Computed values

## Ti<sub>2</sub>CN (I4<sub>1</sub>/amd), Be incorporated on the N sublattice, ordered phase of the alloy
r2SCAN results
net Bader charge of beryllium: -0.63 e
Be site moment, m(Be): 0 Bohr magnetons
relaxation volume: 6.0 Å^3
minimum Be-Ti distance: 2.23 Å

## V_O + 2H defect close to the interface of SiO<sub>2</sub> on the polar faces of GaN, 1.4 Å into amorphous SiO<sub>2</sub> from interface 2 (N face, (000-1), of GaN)
r2SCAN results
remark: one site in one model; this method missed its lab check
r(Si-H) at charge +2: 1.475 Å
ν̃_harm(Si-H), charge state +2: 2264 cm-1
anharmonic Si-H stretch wavenumber, charge state +2: 2199 cm-1
harmonic Si–D stretching frequency, charge state +2: 1629 cm-1
anharmonic Si-D stretch wavenumber at charge state +2: 1595 cm-1

## SiO<sub>2</sub>/Si(001), added As atom (bonded to 3 Si at 2.39 to 2.42 Å; 0.5 Å into the Si from the interface) at a Si dangling bond (backed by three Si, a model of the Pb1 centre) with As in place of the Si (charge 0; 0.5 Å into the Si from the interface) in a stack
PBEsol ΔSCF on HSE06 geometries results
remark: atoms' shifts narrowly missed their lab check; one small model of the interface
difference of the As 3d binding energy from that of gaseous AsH3 (the solid's counted from the valence band maximum of Si, and the gas's from the vacuum level): -7.80 eV

## amorphous oxide with a metal composition of In:Ga:Zn = 2:3:1, Ga atom (bonded to 4 O; to 5 O without the defect; 2.40 Å from the defect) at an O vacancy (charge 0; the missing O was bonded to 1 In and 2 Ga; nearest metals In at 1.3 Å, Ga at 1.8 Å, Ga at 2.4 Å, In at 3.3 Å and Zn at 3.5 Å)
HSE06 on r²SCAN geometries results
remark: such values missed their lab check; a learned potential made the glass
C_Q (e²qQ/h) of ⁷¹Ga: 25.9 MHz

## β-Si3N4(0001) with 6.0 NH2 and 6.0 NH per nm², band of the antisymmetric N-H stretch of weakly hydrogen-bonded NH2 bonded to Hf and Si (the lower in wavenumber of 2 such; one mode per cell) at the reacting site before the step N-HfCl(NH2)2* + NH3 → N-Hf(NH2)3* + HCl (earlier: HfCl4 binds at N-H and loses Cl as HCl, then NH3 replaces the grafted group's Cl with NH2, releasing HCl (twice)), 1.5 nm² cell
r²SCAN+rVV10 results
remark: such values missed their lab check in r2SCAN+rVV10; rough for a hydrogen-bonded group
fundamental frequency in the Morse oscillator model: 3361 cm-1

## I/Ir(100) with 3.4 I atoms nm⁻² adsorbed on the originally clean surface, removal of one surface atom as Ir(g), A = 1.18 nm² per surface cell
r²SCAN+rVV10 results
remark: not checked against measurements; an upper bound
ΔE<sub>rem</sub> (minimum over sites found, any ligands supplied by the surface): 8.01 eV

## Ru (P63/mmc), randomly placed Mg atoms on Ru sites, 12.0 per 100 lattice sites, atoms at rest, averaged over directions
PBEsol + Kubo-Greenwood results
ρ<sub>0</sub>: 65.4 micro-ohm cm
ρ<sub>res</sub>/c (c = defect concentration): 5.5 μΩ cm per % of sites

## HfZrO4 (Pc), Mn on Hf's site, polar orthorhombic phase, Hf and Zr in alternate (001) planes, charge -2, spin 5/2, about C1 symmetry, nucleus: Hf with 7 O at 2.05 to 2.28 Å, 3.69 Å from the atom with the most spin
DD-PBE0 on HSE06 geometries results
remark: hardly checked against measurements for such a metal; the isotropic part lacks core polarization
isotropic hyperfine coupling constant of ¹⁷⁷Hf: 0.75 MHz
axial part (A∥ − A<sub>iso</sub>)/2 of the ¹⁷⁷Hf hyperfine tensor: 0.09 MHz

## ferroelectric orthorhombic HfO<sub>2</sub>, F incorporated on the O sublattice adjacent to Zr incorporated on the Hf sublattice, minimum-energy configuration at every charge state
r2SCAN results
remark: not checked against measurements
relaxation volume for q = +1, E<sub>F</sub> at the VBM: 1.1 Å^3
relaxation volume for q = +1, E<sub>F</sub> at the CBM: 2.9 Å^3
dΔE_f/dε for (001) in-plane biaxial strain (positive in tension), q = +1, ε<sub>F</sub> = 0 at the VBM: -23 meV/%
dE_f/dε (uniaxial stress ∥ [100], tensile ε > 0, q = +1, E<sub>F</sub> = E<sub>VBM</sub>): -26 meV/%

## 4H-SiC (P6<sub>3</sub>mc), interstitial Ir atom, 4H polytype, charge +2, spin 1/2, about Cs symmetry, nucleus: Si with 4 C at 1.85 to 1.94 Å, 2.68 Å from the atom with the most spin
HSE06 results
remark: this charge is never the stable one; sensitive to the k-mesh; the isotropic part lacks core polarization
²⁹Si principal hyperfine coupling constant (smallest in magnitude): -23.6 MHz
²⁹Si hyperfine parameter A<sub>2</sub> (principal values ordered by magnitude): -23.9 MHz
largest-magnitude principal component of A(²⁹Si): -28.0 MHz

## pristine monoclinic ZrO<sub>2</sub>(-111), surface O atom (bonded to 2 Zr, and to C of the adsorbate; level with the adsorbate-free surface's top heavy atom) beside intact adsorbed CF3COOH, 0.75 nm⁻² coverage
HSE06 ΔSCF on r²SCAN+rVV10 geometries results
remark: its lab check passed, but had no case like this; at best metastable, as a reacted form is lower; a bond of the surface opens
O 1s core-level binding energy (CLBE, from the surface's pre-adsorption vacuum level, aligned to one measured peak): 536.87 eV
O 1s BE shift from the substrate signal: 1.70 eV

## Si<sub>3</sub>N<sub>4</sub>/Si(111), N vacancy (charge 0; spin moment 1 μB; 4.2 Å into the amorphous Si3N4 from the interface; nearest its centre are Si at 1.3 Å, Si at 1.7 Å and N at 2.4 Å) in a stack
PBEsol on HSE06 geometries results
remark: atoms' shifts narrowly missed their lab check; one small model of the interface; atoms move off their sites
initial-state N 1s XPS shift produced by the defect at a single atomic site 3.4 Å from its center: -0.24 eV
initial-state N 1s XPS shift produced by the defect at a single atomic site 3.5 Å from its center: -0.06 eV
initial-state Si 2p XPS shift produced by the defect at a single atomic site 3.5 Å from its center: -0.53 eV

## N-doped amorphous In-Zn-O (one N_O, In:Zn = 5:1), net charge 0, N-In bond distances: 2.09/2.13/2.13 Å
r2SCAN results
remark: a learned potential made the glass
Bader charge on that N atom: -1.12 e

## periclase (MgO), Sc incorporated on the Mg sublattice adjacent to an interstitial H atom, charge +1, spin 1/2, about C3v symmetry, nucleus: O with 1 H at 1.98 Å, 5 Mg at 2.08 to 2.23 Å and 1 Sc at 2.13 Å, 1.98 Å from the atom with the most spin, mean of 3 alike
HSE06 results
remark: this charge is never the stable one
p-orbital spin population in the atom's PAW sphere: 0.081 electrons

## dissociation of adsorbed AlH<sub>3</sub>(N(CH<sub>3</sub>)<sub>3</sub>) into adsorbed AlH<sub>3</sub> and adsorbed N(CH<sub>3</sub>)<sub>3</sub> on Mo(110) with 14.3 Al nm⁻² preadsorbed, lateral cell area: 1.12 nm²
harmonic transition-state theory on rev-vdW-DF2 results
remark: this method missed its lab check on clean surfaces' barriers; may be too fast, as any rise to the separated fragments isn't counted
log10 of the rate constant of the forward reaction in s⁻¹ at 200 °C: 7.1
log10 of the rate constant of the forward reaction in s⁻¹ at 300 °C: 8.3
log10 of the rate constant of the forward reaction in s⁻¹ at 400 °C: 9.2
log₁₀ of the surface reaction probability per collision from the gas phase at 300 °C: 0.0

## amorphous In<sub>2</sub>O<sub>3</sub>, In atom (bonded to 5 O; 2.88 Å from the defect) at interstitial H (charge -1; as H on metal; nearest metals In at 1.9 Å, In at 2.7 Å, In at 2.9 Å, In at 3.1 Å and In at 3.2 Å)
LAK on r²SCAN geometries results
remark: such values missed their lab check, which had only other elements; a learned potential made the glass; usually not the lowest form at this charge
C_Q(¹¹⁵In): -205 MHz